DFT results

Calculations on NiTaF6 (space group Fm-3m) with GGA-PBEsol yield a density of states within about 0.2 eV of the Fermi level of 1.139 states/eV per atom, a spin polarisation near the Fermi level of -69.44 % and a largest spin moment on one atom of 1.065 μB.
With SG4, we obtain for hexagonal Ge$_2$RuSn$_3$Y$_3$ (space group P$\bar{6}$2m, No. 189) a density of states within about 0.2 eV of the Fermi level of 0.552 states/eV per atom.